Simulation summary

A15 Ti$_3$Au | PBEsol | intrinsic resistivity at 300 K: 34.8 μΩ-cm
orthorhombic V$_3$Cu (Cmmm, #65) | PBEsol | intrinsic resistivity at 300 K: 25.1 μΩ-cm
trigonal Sc$_2$CuGa$_3$ (P3m1, #156), with the lattice vectors of Sc$_2$AuGa$_3$ | r²SCAN | intrinsic resistivity at 300 K: 25.2 μΩ-cm
tetragonal LaCa$_4$Mg (P4/mmm, #123), with the lattice vectors of SrCa$_4$Mg | PBEsol | intrinsic resistivity at 300 K: 83.0 μΩ-cm